Simulation summary

r2SCAN run on cubic TiCoCuZn (space group F-43m) finished: density of states within about 0.2 eV of the Fermi level = 0.500 states/eV per atom, mean Fermi velocity = 3.548 10⁵ m/s, spin polarisation near the Fermi level = 15.21 %, shear modulus (Hill average) = 69.27 GPa, Young's modulus (Hill average) = 179.8 GPa, elastic constant C11 = 190.5 GPa
HSE06 run on hexagonal TaIn2 (space group P6222) finished: volume = 21 Å³/atom
PET-MAD-S 1.6 (machine-learned potential) run on RbNaAg2Te2 (space group P-3m1) finished: shear modulus (Hill average) = 14.31 GPa, Young's modulus (Hill average) = 36.17 GPa, elastic constant C11 = 68.81 GPa, elastic constant C12 = 29.43 GPa, elastic constant C13 = 12.35 GPa, elastic constant C33 = 23.84 GPa
MACE-MPA-0 (machine-learned potential) run on orthorhombic Pd7AgCuSn3 (space group Imm2) finished: volume = 17 Å³/atom
r2SCAN run on monoclinic Sc3GaAl2N6 (space group Cm) finished: volume = 12 Å³/atom
HSE06@PBE run on NaLiSn4Cl10 (space group I422), at 2 GPa finished: computed smallest direct gap = 3.614 eV
HSE06 run on TiNb2Ge (space group Cmcm) finished: formation energy = -0.3 eV/atom
PBEsol+DMFT run on tetragonal In2Ru (space group P4/mmm) finished: largest lasting moment of a d shell in the paramagnet = 0.093 μB, largest instantaneous moment of a d shell = 1.455 μB, mass enhancement of the quasiparticles = 1.137
r2SCAN+rVV10 run on orthorhombic TiNbRu2Co2 (space group Imm2) finished: volume = 14 Å³/atom
HSE06 run on trigonal Ba2Li6In (space group P-3m1) (remark: without LO-TO splitting) finished: highest zone-center phonon frequency = 297 cm-1
r2SCAN run on cubic Cs2SbF6 (space group Fm-3m) finished: bulk modulus = 15 GPa
PBEsol run on tetragonal RbKCdO2 (space group I4mm), ε_biax = +1.5% in the (001) plane finished: hole mass (harmonic mean over directions) = 2.071 m_e, median energy of the optical transitions = 5.486 eV, energy relative to the unstrained cell = 1.061 meV/atom, mean in-plane stress, positive in tension = 0.596 GPa